{"compound": "Ge dangling bond (backed by two Si and one Ge) with added OH near the interface of SiO2 on relaxed Si0.25Ge0.75(001)", "system": "in the Si0.25Ge0.75, 0.9 Å away from interface 1", "method": "HISS", "remark": "one site in one model; the site was built around H, so may be tight; a lower structure may be missing; not checked against measurements", "dissociation energy into the defect plus a free OH radical (positive if bound), charge 0 conserved [eV]": 3.93, "binding energy relative to the gas-phase OH radical (positive when bound), Fermi energy at the VBM of Si0.25Ge0.75 [eV]": 3.93, "OH-radical binding energy, positive if bound, Fermi level at the gap center of Si0.25Ge0.75 [eV]": 3.87, "ΔE_b (positive if bound) relative to a free OH radical for E_F = E_CBM(Si0.25Ge0.75) [eV]": 3.32}
{"compound": "a Si dangling bond (backed by two Si and one Ge) with added OH near the interface of SiO2 on Si0.5Ge0.5(001) strained to Si", "system": "0.8 Å into the Si0.5Ge0.5 from interface 2", "method": "r²SCAN", "remark": "one site in one model; the site was built around H, so may be tight; a lower structure may be missing; its depth differs with its charge; not checked against measurements", "dissociation energy into the defect plus a free OH radical (positive if bound), charge 0 conserved [eV]": 4.56, "binding energy relative to the gas-phase OH radical (positive when bound), Fermi energy at the VBM of Si0.5Ge0.5 [eV]": 4.56, "OH-radical binding energy, positive if bound, Fermi level at the gap center of Si0.5Ge0.5 [eV]": 4.55, "ΔE_b (positive if bound) relative to a free OH radical for E_F = E_CBM(Si0.5Ge0.5) [eV]": 4.34}